| compound | case | functional | remark | result |
|---|---|---|---|---|
| H-Si(110) surface with each top Si atom singly terminated | etch step (*Si)(*SiH)2SiH + NH3(g) → (*Si)(*SiH)SiH(NH2) + *SiH2 (NH3 breaking the Si-Si chain bond), 1.25 nm² surface cell | r2SCAN+rVV10 | its k-points omit Γ, so the gap may be too wide | calculated gap of the thin slab with its surface states (before the step) 2.07 eV; calculated gap of the thin slab with its surface states (at the transition state) 1.78 eV; calculated gap of the thin slab with its surface states (with the products adsorbed) 2.05 eV |
| amorphous SiO2 with 4.1 OH per nm² | etch step (*O)3SiF + FNO(g) → (*O)2SiF2 + *ONO (FNO breaking the Si-O back bond), at the Si that starts bonded to F at 1.58, O at 1.60, O at 1.61 and O at 1.63 Å, whose 1.60 Å bond breaks, 1.45 nm² cell | HSE06-D3(BJ)//r2SCAN+rVV10 | one patch of a glass that a learned potential made; one site of one small amorphous model; the reference surface relaxed to a lower form; the surface is metastable, as it has a lower form | calculated gap of the thin slab with its surface states (before the step) 7.35 eV; highest occupied level of the slab (before the step, relative to vacuum) -9.27 eV; lowest unoccupied level of the slab (before the step, relative to vacuum) -1.92 eV; calculated gap of the thin slab with its surface states (with the products adsorbed) 4.84 eV |